compound  space group  method  result
triclinic C34H24N6O10Zn2  No. 2  r2SCAN+rVV10 shifted to the HSE06 gap  refractive index extrapolated to infinite wavelength 1.82; electronic contribution to the dielectric constant 3.33; refractive index n (λ = 589 nm) 1.89; zero-frequency electronic birefringence Δn(0) 0.481; birefringence at 589 nm 0.563; Abbe's number 15
orthorhombic DyTeI  No. 59  r2SCAN+rVV10 shifted to the HSE06 gap  refractive index extrapolated to infinite wavelength 2.49; electronic contribution to the dielectric constant 6.22; refractive index n (λ = 589 nm) 2.77; zero-frequency electronic birefringence Δn(0) 0.236; birefringence at 589 nm 0.424; optical absorption edge at 1 μm⁻¹ (direct transitions only) 2.78 eV
K2SO3  P-3m1  r2SCAN shifted to the HSE06 gap  refractive index extrapolated to infinite wavelength 1.58; electronic contribution to the dielectric constant 2.51; refractive index n (λ = 589 nm) 1.60; zero-frequency electronic birefringence Δn(0) 0.060; birefringence at 589 nm 0.063; Abbe's number 52
MgV4O10  P-1  r2SCAN+U shifted to the HSE06 gap  refractive index extrapolated to infinite wavelength 2.18; electronic contribution to the dielectric constant 4.73; refractive index n (λ = 589 nm) 2.28; zero-frequency electronic birefringence Δn(0) 0.250; birefringence at 589 nm 0.292; optical absorption edge at 1 μm⁻¹ (direct transitions only) 2.80 eV
triclinic C24H16Cl4Hg2N6  No. 2  r2SCAN+rVV10 shifted to the HSE06 gap  refractive index extrapolated to infinite wavelength 1.93; electronic contribution to the dielectric constant 3.71; refractive index n (λ = 589 nm) 2.02; zero-frequency electronic birefringence Δn(0) 0.263; birefringence at 589 nm 0.354; Abbe's number 11
monoclinic Li2Sc2ZrSe6  No. 12  r2SCAN shifted to the HSE06 gap  refractive index extrapolated to infinite wavelength 2.75; electronic contribution to the dielectric constant 7.55; refractive index n (λ = 589 nm) 3.18; zero-frequency electronic birefringence Δn(0) 0.300; birefringence at 589 nm 0.560; optical absorption edge at 1 μm⁻¹ (direct transitions only) 2.44 eV
trigonal TlAs2O6  No. 162  r2SCAN shifted to the HSE06 gap  refractive index extrapolated to infinite wavelength 2.04; electronic contribution to the dielectric constant 4.14; refractive index n (λ = 589 nm) 2.13; zero-frequency electronic birefringence Δn(0) 0.053; birefringence at 589 nm 0.126; optical absorption edge at 1 μm⁻¹ (direct transitions only) 2.59 eV
trigonal K3U2ZrO9  No. 156  r2SCAN+U shifted to the HSE06 gap  refractive index extrapolated to infinite wavelength 2.02; electronic contribution to the dielectric constant 4.06; refractive index n (λ = 589 nm) 2.07; zero-frequency electronic birefringence Δn(0) 0.004; birefringence at 589 nm 0.006; Abbe's number 25
monoclinic Ba3Ti20O40  No. 12  r2SCAN+U shifted to the HSE06 gap  refractive index extrapolated to infinite wavelength 2.51; electronic contribution to the dielectric constant 6.29; zero-frequency electronic birefringence Δn(0) 0.751; birefringence at 589 nm 1.685; optical absorption edge at 1 μm⁻¹ (direct transitions only) 1.32 eV; calculated onset energy in excess of the band gap E_g 0.02 eV
orthorhombic ErSeI  No. 59  r2SCAN+rVV10 shifted to the HSE06 gap  refractive index extrapolated to infinite wavelength 2.28; electronic contribution to the dielectric constant 5.21; refractive index n (λ = 589 nm) 2.42; zero-frequency electronic birefringence Δn(0) 0.099; birefringence at 589 nm 0.140; Abbe's number 12
rhombohedral La3BiSn4O14  No. 166  r2SCAN shifted to the HSE06 gap  refractive index extrapolated to infinite wavelength 2.05; electronic contribution to the dielectric constant 4.19; refractive index n (λ = 589 nm) 2.09; zero-frequency electronic birefringence Δn(0) 0.021; birefringence at 589 nm 0.025; Abbe's number 32
rhombohedral Ba3Dy4O9  No. 155  r2SCAN shifted to the HSE06 gap  refractive index extrapolated to infinite wavelength 1.94; electronic contribution to the dielectric constant 3.75; refractive index n (λ = 589 nm) 1.97; zero-frequency electronic birefringence Δn(0) 0.023; birefringence at 589 nm 0.027; Abbe's number 36
Na2CaGeCl6  R3  r2SCAN+rVV10 shifted to the HSE06 gap  refractive index extrapolated to infinite wavelength 1.81; electronic contribution to the dielectric constant 3.29; refractive index n (λ = 589 nm) 1.86; zero-frequency electronic birefringence Δn(0) 0.005; birefringence at 589 nm 0.005; Abbe's number 24
monoclinic Ca2N2At  No. 15  r2SCAN shifted to the HSE06 gap  refractive index extrapolated to infinite wavelength 2.68; electronic contribution to the dielectric constant 7.17; zero-frequency electronic birefringence Δn(0) 0.834; birefringence at 589 nm 0.151; optical absorption edge at 1 μm⁻¹ (direct transitions only) 1.13 eV; calculated onset energy in excess of the band gap E_g 0.22 eV
rhombohedral Rb4PrAc3O8  No. 166  r2SCAN shifted to the HSE06 gap  refractive index extrapolated to infinite wavelength 1.85; electronic contribution to the dielectric constant 3.41; refractive index n (λ = 589 nm) 1.88; zero-frequency electronic birefringence Δn(0) 0.071; birefringence at 589 nm 0.079; Abbe's number 34
orthorhombic Tl2Ag2SnTe4  No. 42  r2SCAN+rVV10 shifted to the HSE06 gap  refractive index extrapolated to infinite wavelength 3.49; electronic contribution to the dielectric constant 12.2; refractive index n (λ = 589 nm) 4.15; zero-frequency electronic birefringence Δn(0) 0.195; birefringence at 589 nm 1.130; optical absorption edge at 1 μm⁻¹ (direct transitions only) 1.19 eV